We ran HSE06 on a complex of a Si substitutional on Al and a Si substitutional on Al (Si_Al–Si_Al) in θ-Al2O3 (C2/m) (charge +1, spin 1/2, on the Al site with 4 O at a mean 1.77 Å and the Al site with 4 O at a mean 1.77 Å, about Cs symmetry, nucleus: Al with 6 O at 1.86 to 2.06 Å, 3.43 Å from the atom with the most spin, mean of 2 alike) (remark: this charge is never the stable one; the isotropic part lacks core polarization) and found that its smallest-magnitude principal component of A(²⁷Al) is 18.1 MHz, its principal ²⁷Al hyperfine coupling of second-largest magnitude is 18.2 MHz and its largest-magnitude principal value of the ²⁷Al hyperfine tensor is 22.1 MHz.

We ran HSE06 on a complex of an O substitutional on N and a Ge substitutional on Al (O_N–Ge_Al) in w-AlN (charge +1, spin 1/2, about Cs symmetry, nucleus: Al with 1 O at 1.84 Å and 3 N at 1.86 to 1.89 Å, 3.3 Å from the atom with the most spin) (remark: this charge is never the stable one; the isotropic part lacks core polarization) and found that its smallest-magnitude principal component of A(²⁷Al) is -3.36 MHz, its principal ²⁷Al hyperfine coupling of second-largest magnitude is -4.70 MHz and its largest-magnitude principal value of the ²⁷Al hyperfine tensor is -5.57 MHz.

We ran HSE06 on a complex of an Al substitutional on Si and an Al substitutional on Si (Al_Si–Al_Si) in 4H-SiC (P6_3mc) (4H polytype, charge -1, spin 1/2, on the hexagonal site of Si and the hexagonal site of Si, about Cs symmetry, nucleus: Al with 4 C at 1.96 to 2.01 Å, part of the defect, 2.0 Å from the atom with the most spin, mean of 2 alike) (remark: the isotropic part lacks core polarization) and found that its smallest-magnitude principal component of A(²⁷Al) is -15.8 MHz, its principal ²⁷Al hyperfine coupling of second-largest magnitude is -42.7 MHz and its largest-magnitude principal value of the ²⁷Al hyperfine tensor is -44.0 MHz.

We ran HSE06 on a complex of an O vacancy and an Al substitutional on Ge (V_O–Al_Ge) in α-quartz GeO2 (P3_121) (charge 0, spin 1/2, about C1 symmetry, nucleus: Al with 4 O at 1.69 to 1.97 Å, part of the defect, 4.35 Å from the atom with the most spin) (remark: the isotropic part lacks core polarization) and found that its smallest-magnitude principal component of A(²⁷Al) is 0.37 MHz, its principal ²⁷Al hyperfine coupling of second-largest magnitude is -0.53 MHz and its largest-magnitude principal value of the ²⁷Al hyperfine tensor is -0.55 MHz.

When a complex of a Mg substitutional on Ga and an Al substitutional on Ga (Mg_Ga–Al_Ga) in wurtzite GaN (charge 0, spin 1/2, about C1 symmetry, nucleus: Al with 4 N at 1.85 to 1.91 Å, part of the defect, 3.8 Å from the atom with the most spin) is calculated with HSE06 (remark: may not be the lowest state of this charge; not fully relaxed; the cell is far too small for this state; the isotropic part lacks core polarization), the smallest-magnitude principal component of A(²⁷Al) is -4.09 MHz, the principal ²⁷Al hyperfine coupling of second-largest magnitude is -4.26 MHz and the largest-magnitude principal value of the ²⁷Al hyperfine tensor is -4.28 MHz.